Computed values

ωB97M-V//ωB97X-D3(BJ) predicts that the oxidative addition reaction RhH(CO)3 + HCl → RhH2Cl(CO)3 in the gas phase (remark: this method missed its lab check on transition metals' reaction enthalpies) has an enthalpy change of the reaction at 298 K of -36.7 kJ/mol, a ΔrG(100 °C, 1 bar) of 18.1 kJ/mol, a ΔrG(200 °C, 1 bar) of 33.3 kJ/mol, a ΔrG(300 °C, 1 bar) of 48.5 kJ/mol and a ΔrG(400 °C, 1 bar) of 63.8 kJ/mol. r²SCAN+rVV10 gives the reaction PH2* → PH* + H* (decomposition of an adsorbed fragment; the group's H moves to a surface Si atom that is two bonds from its site) at two neighbouring top atoms (Si-PH2 and bare Si) on otherwise H-terminated 4H-SiC(0001) (0.98 nm² cell) a R(H-Si) in the transition-state geometry, new bond of 1.80 Å, a TS bond length of the P–H bond that is cleaved of 1.75 Å and a lower bound on the imaginary mode frequency at the first-order saddle point of 1118 1/cm. ωB97M-V//PBE0-D3(BJ) gives the gas-phase reaction TiCpEt3 → TiCpHEt2 + C2H4 (remark: not checked against measurements) a single-step barrier height in enthalpy at 298 K of 126.8 kJ/mol, an activation Gibbs energy ΔG‡ at 298 K and 1 bar for a single step of 131 kJ/mol, an activation Gibbs energy ΔG‡ at 500 K and 1 bar for a single step of 133 kJ/mol and an activation Gibbs energy ΔG‡ at 700 K and 1 bar for a single step of 135 kJ/mol. r²SCAN+rVV10 predicts that bis(dimethylamino)dimethylsilane adsorbed on bare Cu(111) surface (0.88 nm² cell) has a change in the cell's dipole moment on adsorption (positive if its positive end points outward) of 0.92 e Å, an adsorption-induced change in work function, ΔW of -1.89 eV, a vibrational zero-point term in the adsorption energy of 0.04 eV and an entropy of adsorption in the harmonic approximation at 250 °C and 1 bar of -223 J/(mol K). HSE06 predicts that K2Cu5Te5 (space group Cmcm, No. 63) (r2SCAN structure, axes a < b < c) (remark: without dispersion, so weakly bound layers or chains may lie too far apart) has a mean Fermi velocity vF of 6.79 ×10⁵ m/s. r²SCAN+rVV10 predicts that NiAl (110) surface, bare before adsorption, with 1.1 × 10¹⁴ S atoms/cm² adsorbed (0.92 nm² cell) (remark: from a provisional projection) has a mean S-Ni ICOHP (added S bonded to 2 Al and 2 Ni) of -1.79 eV, a mean S-Ni bond order ICOBI (added S bonded to 2 Al and 2 Ni) of 0.27, a mean S-Al ICOHP (added S bonded to 2 Al and 2 Ni) of -4.30 eV and a mean S-Al bond order ICOBI (added S bonded to 2 Al and 2 Ni) of 0.60. HSE06 gives silicon dangling bond with two Si neighbors and one O neighbor, near the interface of a HfO2/SiO2 bilayer on Si(001) (0.6 Å into the Si from interface 1, the upper (001) face of Si against SiO2) (remark: one site in one model; this method failed its lab check) a vertical charge transition level above the Si VBM (charge +1 → 0) of 0.81 eV, a reorganisation energy released in charge state 0 after vertical charge transition from +1 of 0.40 eV, a vertical charge transition level above the Si VBM (charge 0 → +1) of -0.06 eV, a reorganisation energy released in charge state +1 after vertical charge transition from 0 of 0.47 eV and a mass-weighted distortion ΔQ (+1/0) of 2.8 amu^½ Å. ωB97M-V/C-PCM//B3LYP-D4 gives B–O bond breaking by HF2⁻(aq) in the B(OH)F-OSi(OH)3 cluster model of borosilicate glass (3 further explicit waters, etchant at 1 mol/L, associative path) (remark: this method missed its lab check) a ΔG‡ at 25 °C (maximum rise in G from the reactants or any prior minimum) of 53.5 kJ/mol and a lg(k/s⁻¹) per bond from Eyring theory at 25 °C and c(etchant) = 1 mol/L of 3.4. r2SCAN gives wurtzite-structure GaN with 4.17% of its cation sites occupied by B ((0001) film at -2% biaxial strain, one quasi-random Ga46B2N48 cell) (remark: not checked against measurements) a piezoelectrically stiffened longitudinal sound velocity along the c axis of 8.50 km s⁻¹. r²SCAN with half a core hole predicts that an O atom (of a hydroxyl; neighbours Ga at 1.89 Å (which has 4 O), Zn at 2.03 Å (4 O); H at 0.984 Å; 0.98 Å from the defect) at interstitial H (charge +1; as a hydroxyl; nearest metals Ga at 2.3 Å, Ga at 2.4 Å, Zn at 2.6 Å, Zn at 2.6 Å and Ga at 2.9 Å) in amorphous InGaZnO4 (remark: such values missed their lab check; a learned potential made the glass) has an oxygen K-edge absorption threshold shift ΔE relative to the same atom in the absence of the defect of 1.84 eV and an O K-edge XAS spectral centroid relative to that of the same atom in the absence of the defect of 1.00 eV. ωB97M-V//ωB97X-D3(BJ) predicts that the gas-phase dissociation AgCl(CNMe)⁻ → Ag(CNMe) + Cl⁻ (CNMe: methyl isocyanide) (remark: not checked against measurements) has a fragmentation energy at 0 K of 1.60 eV. PBEsol on HSE06 geometries gives an In–Si defect pair (In_Si–Si_i) in Si (charge 0, spin 1/2, about Cs symmetry, nucleus: Si with 6 Si at 2.46 to 2.80 Å and 1 In at 2.52 Å, part of the defect and with the most spin) (remark: probably depends on the cell's size; the isotropic part lacks core polarization) an isotropic part of the ²⁹Si hyperfine tensor of -18.0 MHz and a b(²⁹Si) (A∥ = a + 2b) of -11.2 MHz. transition-state theory on ωB97M-V//PBE0-D3(BJ) gives the gas-phase reaction Ta(NtBu)(NEt2)3 + HF → Ta(NtBu)F(NEt2)2 + HNEt2 (remark: not checked against measurements; the reactants first form a complex; the barrier from the reactants' complex may be much higher) a base-10 logarithm of the per-molecule reaction rate in s⁻¹ at 200 °C and p(co-reactant) = 100 Pa of 5.4, a base-10 logarithm of the per-molecule reaction rate in s⁻¹ at 300 °C and p(co-reactant) = 100 Pa of 4.8 and a base-10 logarithm of the per-molecule reaction rate in s⁻¹ at 400 °C and p(co-reactant) = 100 Pa of 4.4. PBEsol (partly with r²SCAN force constants) + T-matrix and Boltzmann transport gives F on O's site in beta-Ga2O3 (space group C2/m) (threefold (two octahedral Ga neighbors) O site, charge +1, no free-carrier scattering, 1e20 defects/cm³) (remark: the same calculation in r2SCAN missed its lab check on dopants that give free carriers) a mean inverse phonon lifetime at 1.5 THz from the defect mass difference alone of 0.00079 ns⁻¹, a mean inverse phonon lifetime at 2 THz from the defect mass difference alone of 0.0029 ns⁻¹, a mean inverse phonon lifetime at 3 THz from the defect mass difference alone of 0.0096 ns⁻¹, a mean inverse phonon lifetime at 4 THz from the defect mass difference alone of 0.089 ns⁻¹ and a mean inverse phonon lifetime at 6 THz from the defect mass difference alone of 0.44 ns⁻¹. HSE06 (relaxed in HSE06) gives self-trapped holes (a peroxide at charge +2) in amorphous In-Ga oxide (In:Ga = 2:1) (on atoms within a few Å of an O site at the top of the valence band, originally bonded to Ga at 1.81 Å, In at 2.08 Å, In at 2.14 Å) (remark: a learned potential made the glass; not checked against measurements, and a related check on crystals missed; one site in one model) a trap depth Ec − Et (+/0) of 1.71 eV and a trap level Et − Ev (+/0) of 0.74 eV. transition-state theory on rev-vdW-DF2//r²SCAN+rVV10 gives (cyclopentadienyl)tris(dimethylamido)hafnium adsorbed on a full inhibitor layer of iodoethane (bound by EtI → C2H4* + I* + ½ H2; 2.7 per nm²), less one molecule per cell, on bare W(110) surface (1.48 nm² cell, gas at 10 Pa) (remark: not checked against measurements; the inhibitors move aside, over an unknown barrier; the reference layer relaxed to a lower form; with estimated vibrations) a log10(equilibrium coverage) of the molecularly adsorbed species at 250 °C, as a fraction of sites and with reactions neglected of -8.6. LDA predicts that P21/c HfO2 with 6.25% of the cations replaced by Te (stress-free, one quasi-random Hf30Te2O64 cell) (remark: not checked against measurements) has a pseudocubic short-axis length of 5.073 Å, a middle pseudocubic lattice parameter of 5.145 Å and a largest pseudocubic lattice parameter of 5.250 Å. r2SCAN predicts that an O atom (bonded to 1 Ga and 3 Zn; 3.53 Å from the defect) at an O vacancy holding one H (charge -1; as H on metal; the missing O was bonded to 3 Ga; nearest metals Ga at 1.4 Å, Zn at 2.0 Å, Ga at 2.3 Å, Zn at 3.0 Å and Ga at 3.2 Å) in a-In–Ga–Zn–O with cation ratio In:Ga:Zn = 1:2:1 (remark: not checked against measurements; a learned potential made the glass; metals trap two of the electrons, and in HSE06 such forms are almost never as stable as charge +1; without the cell's charged background, about 0.2 eV higher per unit of positive charge; with the core hole its sign may differ) has an initial-state contribution to the O 1s binding energy shift from the average over O atoms in the defect-free film of -0.42 eV and an initial-state O 1s core-level shift (CLS) from the same atom's binding energy in the pristine structure of -0.05 eV. one-shot HSE06 on r²SCAN+rVV10 orbitals and geometries predicts that a (111) slab in vacuum with 5 cation layers cut from bulk rhombohedral HfO2 (space group R3) (indexed on a 5.1 × 5.1 × 5.1 Å cell, with 1 × (F⁻ added on the positive face and O replaced by F on the negative face) per 44 Å² cell) (remark: not checked against measurements) has a bulk energy difference ΔE, parent phase minus monoclinic (P21/c) phase of 211.0 meV per cation. ωB97M(2)//PBE0-D3(BJ) predicts that the gas-phase reaction W(O)HCl3 → WOCl2 + HCl (remark: not checked against measurements; the products need a change of spin) has a single-step barrier height in enthalpy at 298 K of 174.4 kJ/mol. PBEsol ΔSCF on r²SCAN+rVV10 geometries predicts that a Si atom (in H4NSi; bonded to 2 H and N, and to O of the surface) of the adsorbed product of the step O-SiH2(NEt2)* + NH3 → O-SiH2(NH2)* + HNEt2 (earlier: SiH2(NEt2)2 binds at O-H and loses NEt2 as HNEt2) on α-cristobalite SiO2 (101) with silanol number αOH = 4.9 nm⁻² (single silanols) (coverage 0.61 per nm²) (remark: its lab check passed, but had no case like this; the product may have lower forms) has a Si 2p3/2 binding energy (referenced to the vacuum level of the adsorbate-free surface, calibrated to one measured line) of 107.57 eV and a Si 2p3/2 chemical shift referenced to the substrate's own Si 2p3/2 line of -0.83 eV. a collision-limit estimate on CCSD(T)//PBE0-D3(BJ) gives the gas-phase reaction Cr(CO)5(SMe2) → Cr(CO)4(SMe2) + CO (remark: not checked against measurements; the program warned about an electronic state) an upper limit of log10 k∞ (k∞ in s⁻¹) at 200 °C of 1.3, an upper limit of log10 k∞ (k∞ in s⁻¹) at 300 °C of 4.3 and an upper limit of log10 k∞ (k∞ in s⁻¹) at 400 °C of 6.4. ωB97M-V//PBE0-D3(BJ) gives the gas-phase reaction V(NtBu)(OiPr)3 → V(NtBu)(OH)(OiPr)2 + propene (remark: not checked against measurements) a single-step barrier height in enthalpy at 298 K of 255.3 kJ/mol, an activation Gibbs energy ΔG‡ at 298 K and 1 bar for a single step of 250 kJ/mol, an activation Gibbs energy ΔG‡ at 500 K and 1 bar for a single step of 247 kJ/mol and an activation Gibbs energy ΔG‡ at 700 K and 1 bar for a single step of 243 kJ/mol. ωB97X-D3(BJ) gives the oxidative addition reaction MoBr4 + SiH4 → MoH(SiH3)Br4 in the gas phase a Hirshfeld atomic charge on molybdenum in reactant 1 of 0.49 e, a bond distance d(Si–H) (reactant 2, reacting bond) of 1.48 Å, a Mayer bond order in reactant 2 of the Si–H bond involved in the reaction of 0.96 and a Hirshfeld charge on Si in the second reactant of 0.29 e.